With r2SCAN, we obtain for La₃BiTe₂ in P3̄m1 a shear elastic modulus of 28 GPa and an elastic modulus of 72 GPa.
With r2SCAN, we obtain for NiPd3Si4 in P21/m a shear elastic modulus of 70 GPa and an elastic modulus of 185 GPa.
With r2SCAN+rVV10, we obtain for TmCoC in P4₂/mmc a shear elastic modulus of 72 GPa and an elastic modulus of 186 GPa.
Calculations on NiS₃O₉ in Cc with r2SCAN+U yield a shear elastic modulus of 15 GPa and an elastic modulus of 39 GPa.
With r2SCAN, we obtain for Sc₄OsPt₃ in Im3̄m a shear elastic modulus of 47 GPa and an elastic modulus of 128 GPa.
With r2SCAN+rVV10, we obtain for YHfNi in P4/nmm a shear elastic modulus of 37 GPa and an elastic modulus of 98 GPa.
Calculations on Hf₄N in Pm3̄m with r2SCAN yield a shear elastic modulus of 86 GPa and an elastic modulus of 218 GPa.
With r2SCAN+U, we obtain for Ba₃Mo₂O₈ in C2 a shear elastic modulus of 25 GPa and an elastic modulus of 65 GPa.